First-principles data

| Compound | Space group | Case | Method | Remark | Result |
|---|---|---|---|---|---|
| Nb4BAs3 | P-6m2, No. 187 | - | r²SCAN | - | calculated density 7.57 g/cc; electronic DOS g(EF) 0.259 per eV per atom |
| Zn2Ga2TaN5 | Imm2 | temperature: 300, grain: 20 | Boltzmann equation in PET-OMAD (on a structure that the potential relaxed and DFT didn't) | - | mean lattice thermal conductivity κL at 300 K (BTE, machine learning potential) 35.30 W/m-K; κL along the highest-κL direction (BTE, MLIP, 300 K) 46.90 W/m-K; lattice contribution to the thermal conductivity at 300 K, minimized over direction (Boltzmann equation, ML interatomic potential) 27.2 W/m-K; ratio of maximum to minimum directional lattice thermal conductivity at 300 K from the Boltzmann transport equation with a machine learning interatomic potential 1.72; isotopically pure mean κL at 300 K (MLIP, BTE) 37.60 W/m-K; average phonon linewidth as a percentage of frequency at 300 K from a BTE calculation with a machine learning potential (MLP) 0.6 % |
| Li2Zn2Ge | I41/amd, No. 141 | - | PBEsol | - | 300 K nanowire resistivity for a square cross section 8 nm on a side 44.8 uOhm cm |
| PrOF | R-3m, No. 166 | - | r2SCAN+rVV10 | 4f moments left out | total magnetic moment per atom 0.00 Bohr magnetons per atom |
| LaMgPd | P-62m | - | r²SCAN | - | calculated density 6.21 g/cc; formation energy with respect to competing phases -9 meV/atom; cohesive energy per atom 3.91 eV atom⁻¹; electronic DOS g(EF) 0.72 per eV per atom |
| AlMoO4 | C2/m, No. 12 | - | LDA, of the electrons alone | - | n 2.567; birefringence 0.679 |
| Cs4Pd7H4 | P-3m1, No. 164 | - | r²SCAN | - | calculated density 6.71 g/cc; formation energy with respect to competing phases 37 meV/atom; cohesive energy per atom 2.92 eV atom⁻¹ |
| Eu2SnCl6 | I4/mmm, No. 139 | - | r2SCAN+rVV10 | - | calculated density 4.32 g/cc; cohesive energy per atom 4.05 eV atom⁻¹; electronic DOS g(EF) 0.21 per eV per atom |
| CuIn3P2S2 | P-4m2, No. 115 | - | r²SCAN | - | total magnetic moment per atom 0.00 Bohr magnetons per atom |
| K2CoH5 | P4/mmm | - | PBE | - | cell volume per atom 14.5 Å³ per atom |
| RbMgBr3 | P4/mbm, No. 127 | - | r2SCAN+rVV10 | - | ΔHf -1.83 eV atom⁻¹ |
| Y2C2HCl | Cm, No. 8 | - | r2SCAN+rVV10 | - | ΔHf -1.02 eV atom⁻¹ |
| KBaNbO4 | I4mm, No. 107 | - | r²SCAN | - | theoretical energy band gap 1.92 eV |
| Sn3AsBr3 | R3m, No. 160 | - | DD-RSH-CAM with spin-orbit coupling | - | theoretical excess of the smallest direct bandgap over the fundamental bandgap at the DD-RSH-CAM level 0.09 eV |
| PbSeO3 | P21/m | - | r²SCAN | - | highest hole effective mass in any crystal direction 6.765 mₑ; splitting between the top two valence bands at the VBM 0.55 eV; heavier-carrier mean m* 1.79 mₑ; heavier-to-lighter carrier mean effective mass ratio 3.32 |
| Na5Li4Ta3S12 | P2/c, No. 13 | - | HSE06 | - | cell volume per atom 19.2 Å³ per atom |
| BiHg2F5 | Pmc21, No. 26 | - | r²SCAN | - | theoretical energy band gap 2.98 eV |
| AgPO3 | P21/c | - | r2SCAN+rVV10 | - | ΔHf -1.70 eV atom⁻¹ |
| Ti2MoGe | Fm-3m, No. 225 | - | r²SCAN | - | total magnetic moment per atom 0.00 Bohr magnetons per atom |
| KTiF5 | P4/m, No. 83 | - | r2SCAN, of the electrons alone, at long wavelengths | - | n 1.461; birefringence 0.007 |
| Pt2SeCl2 | I-4m2 | - | r²SCAN | - | total magnetic moment per atom 0.00 Bohr magnetons per atom |
| Cd5Zr2Se4Cl10 | P2 | - | r2SCAN+rVV10 | - | total magnetic moment per atom 0.00 Bohr magnetons per atom |
| TlCa2BiS4 | Cmmm, No. 65 | - | r2SCAN+rVV10 | - | ΔHf -1.46 eV atom⁻¹ |
| Zr4PSBr4 | Pm, No. 6 | - | LDA | - | calculated density 5.66 g/cc; electronic DOS g(EF) 0.27 per eV per atom |
| HgZnSiTe4 | I-4, No. 82 | - | r2SCAN+rVV10 | - | theoretical direct band gap 1.20 eV |
| HfTiSi | I4/mmm, No. 139 | - | r²SCAN | - | total magnetic moment per atom 0.00 Bohr magnetons per atom |
| wolframite InTaO4 | - | - | Boltzmann equation in r2SCAN | - | BTE-calculated mean phonon thermal conductivity κph at 300 K using the r²SCAN functional 12.74 W/m-K; r2SCAN lattice thermal conductivity at 300 K for a grain size of 20 nm 4.8 W/m-K |
| ZnCN2 | I-42d, No. 122 | - | r²SCAN | - | ΔHf -0.15 eV atom⁻¹ |
| Ca6Ga7Nb3O24 | R-3c | - | r²SCAN | - | total magnetic moment per atom 0.00 Bohr magnetons per atom |
| La4AlCl3 | Pm-3m | - | PBEsol with the coupling to phonons | - | electronic specific heat coefficient γ 22.65 mJ/(mol K²) |
| MgPdSn | P63mc, No. 186 | wavelength: 633, thickness: 10 | PBEsol | - | C* (CIE L*C*h) 5; solar absorptance of a flat surface 31 %; light transmittance τv for a 10-nm-thick layer 27 %; width of the spectral range with hyperbolic behavior 0.00 eV |
| Ca2ReH6 | Fm-3m, No. 225 | - | r²SCAN | - | ΔHf -0.47 eV atom⁻¹ |